DFT results

We ran r2SCAN on CdTe (F-43m) at a substitutional N doping level of 9.0×10²⁰ cm⁻³ (Te-site dopant fraction x = 6.25%) (periodic array of neutral dopants, at the undoped r2SCAN+rVV10 lattice, site symmetry -43m) (remark: not checked against measurements) and found that its mean bond distance between the nitrogen atom and its first neighbours is 2.195 Å, its distance of N from the ideal lattice position is 0.00 Å and its avg. NN bond length of the replaced host atom (undoped) is 2.822 Å.